DFT results

C₁₆H₆S₆ in C2/c, at 1.5 GPa; r2SCAN+D3(BJ) (remark: doubtful); average electron effective mass: 2.42 m_0
Rb₂AgTlF₆ in C2/m, -1% uniaxial strain along [100]; r²SCAN; atomic volume: 18.1 Å^3/atom
Fe₃In in Fm3̄m; r²SCAN; atomic volume: 14.0 Å^3/atom
IrCu₇ in P6̄m2; SevenNet-0 (machine-learned potential); lowest Γ-point phonon frequency excluding acoustic modes (imaginary reported as negative): -60.61 cm-1